DFT results

| Compound | Case | Method | Wiberg bond order between the central Si and the leaving O | IAO-derived charge of the silicon center [e] | IAO charge on the leaving O [e] | Si-F WBO (bond being formed) |
|---|---|---|---|---|---|---|
| first transition state in the aqueous cleavage of the Si-O bond of Si(NH2)2(OH)-OSiH3 (a cluster model of silicon oxynitride) by HF with H3O⁺ | 3 further explicit waters, etchant at 1 mol/L, its parts already together, associative path; at this point: Si-F forms and 2 H transfers | ωB97M-V/SMD//B3LYP-D4 | 0.74 | 1.86 | -1.01 | 0.18 |